According to r2SCAN+U, monoclinic CaNiH3BP2O10 (10-1) (C2/c, monoclinic) (outermost layer O (out of 3 O), subsurface PO, H, 2 O (out of 3 O) and O) has a perpendicular relaxation of the outermost oxygen atoms away from the slab's central plane of 0.00 Å.
According to r2SCAN, monoclinic YSnF7 (100) (P2_1/c, monoclinic) (outermost layer F, subsurface F, from the bulk band edges) has an ionization potential of 11.1 eV.
According to r2SCAN, triclinic V6O11 (P-1, triclinic) has a saturation magnetic polarisation Js of 0.55 T and a spin polarization P at the Fermi energy of 100 %.
According to r2SCAN with HSE06 band edges, O vacancy in La2AgP2O (C2/m) (remark: further charges may be stable) has a number of unpaired electrons (q = +1) of 1.
According to r2SCAN+rVV10, CdSnBr4 (C2/m) has a theoretical smallest valence-to-conduction band separation at the same k-point of 2.92 eV and a theoretical band gap with SOC of 2.39 eV.
According to r2SCAN with HSE06 band edges, substitutional Al on the Zn site (AlZn) in cubic ZnBe3Se4 (P-43m, cubic) (Δμ at the growth limit of lowest defect ΔHf) has a defect formation energy ΔHD,q (q = +1, EF = EV) of -1.62 eV, a defect formation energy ΔHD,q (q = 0, EF = EV) of 1.89 eV and a defect formation energy ΔHD,q (q = -1, EF = EV) of 5.16 eV.
According to r2SCAN, tetragonal Mg2Ir5GeB2 (210) (P4/mbm, tetragonal) (outermost layer Ir2B2, subsurface Ir) has a work function Φ of 5.2 eV.
According to r2SCAN+rVV10 with HSE06 band edges, O on As's site in Ca6Bi2AsP (P21/c) (in the growth that favours it most) has a formation energy with the Fermi level at midgap of 1.30 eV.
According to r2SCAN with HSE06 band edges, an O-site vacancy (VO) in trigonal BiGaTeO6 (P312, trigonal) (Δμ at the growth limit of lowest defect ΔHf) (remark: further charges may be stable) has a defect formation energy ΔHD,q (q = +2, EF = EV) of -1.05 eV, a defect formation energy ΔHD,q (q = +1, EF = EV) of 0.33 eV and a defect formation energy ΔHD,q (q = 0, EF = EV) of 1.38 eV.
According to r2SCAN+rVV10, orthorhombic Cs3HgBr5 (011) (Pnma, orthorhombic) (outermost layer Br, subsurface Br and Hg) has a perpendicular relaxation of the outermost bromine atoms away from the slab's central plane of -0.43 Å.
At the HSE06 level, interstitial Zn in ZnSnF6 (R-3) (remark: further charges may be stable) shows a (2+/0) thermodynamic transition level above the valence band edge of 4.83 eV and a (2+/0) thermodynamic transition level below the conduction band edge of 1.53 eV.
At the HSE06 level, cubic ordered CdTe0.875Se0.125 (100) (F-43m, cubic) (outermost layer a half-occupied layer of Cd, subsurface Te3Se, from the bulk band edges) shows an E_vac − E_CBM of 4.2 eV.
According to r2SCAN, orthorhombic HfAu3 (001) (Pmmn, orthorhombic) (outermost layer 2 Au, subsurface HfAu) has a directionally averaged tensile surface stress of 3.0 N/m.
At the r2SCAN+rVV10 level, monoclinic SrCa2LaTe4 (111) (P2/m, monoclinic) (outermost layer SrCa2LaTe4, subsurface SrCa2LaTe4) shows a perpendicular relaxation of the outermost tellurium atoms away from the slab's central plane of 0.11 Å, a perpendicular relaxation of the outermost calcium atoms away from the slab's central plane of -0.15 Å, a perpendicular relaxation of the outermost strontium atoms away from the slab's central plane of -0.05 Å and a perpendicular relaxation of the outermost lanthanum atoms away from the slab's central plane of -0.22 Å.
According to r2SCAN+rVV10, the (011) surface of SrYAgSe3 (Cmcm) (ending in Ag over Se, from the bulk band edges) has an ionization potential of 5.5 eV.
According to r2SCAN, a (010) slab of natrolite (Na2Al2Si3O10·2H2O) (outermost layer H, subsurface AlO) has an occupied surface-state energy relative to the VBM of 0.66 eV and a directionally averaged tensile surface stress of -0.4 N/m.
At the r2SCAN level, monoclinic Mg5CrS6 (111) (C2/m, monoclinic) (outermost layer Mg2S2, subsurface MgCrS2) shows a directionally averaged tensile surface stress of 1.0 N/m.
According to r2SCAN+rVV10 with HSE06 band edges, substitutional N on the S site (NS) in alpha-SnS (Pnma, orthorhombic) (Δμ at the growth limit of lowest defect ΔHf) has a formation energy with the Fermi level at midgap of 2.07 eV.
According to HSE06, a randomly substituted solid solution of Ba0.75Ca0.25WO4 (I4_1/a, tetragonal) has a theoretical band gap with SOC of 6.12 eV and a theoretical bowing constant of the band gap of 0.22 eV.
According to r2SCAN, triclinic CuMg2(PO4)2 (010) (P-1, triclinic) (outermost layer a half-occupied layer of Cu, subsurface O, from the bulk band edges) has an ionization potential of 7.0 eV.
According to r2SCAN, orthorhombic Hf3CN2 (011) (Immm, orthorhombic) (outermost layer Hf, subsurface C and, on the other side, outermost layer N, subsurface Hf and N) has an average surface formation energy of 2.49 J/m^2 and an average isotropic surface stress (positive = tensile) of 0.7 N/m.
According to r2SCAN with HSE06 band edges, a vanadium-on-Ca antisite defect in monoclinic CaV2O6 (C2/m, monoclinic) (Δμ at the growth limit of lowest defect ΔHf) has a formation energy with the Fermi level at midgap of -0.17 eV.
According to r2SCAN with HSE06 band edges, substitutional Mg on the Li site (Mg_Li) in orthorhombic LiVO2(TeO3) (P2_12_12_1, orthorhombic) has a number of unpaired electrons (q = +1) of 0.00 and a number of unpaired electrons (q = 0) of 1.
According to r2SCAN+U, orthorhombic CoSO4 (110) (Cmcm, orthorhombic) (outermost layer a half-occupied layer of Co, subsurface O, from the bulk band edges) has an E_vac − E_CBM of 3.5 eV.